Calculated properties

| Formula | System | Theory | Remark | Result |
|---|---|---|---|---|
| gaseous BH(OH2) | name: aquahydridoboron | G0W0@ωB97X-D3(BJ)//ωB97X-D3(BJ) | not checked against measurements; a structure keeps a stray imaginary mode | ionization energy of occupied level 5, counted from the highest, degenerate levels grouped 21.9 eV; ionization energy of occupied level 6, counted from the highest, degenerate levels grouped 35.2 eV |
| gaseous GeHI | name: iodogermylene | G0W0@ωB97X-D3(BJ)//ωB97X-D3(BJ) | not checked against measurements | ionization energy of occupied level 5, counted from the highest, degenerate levels grouped 21.3 eV |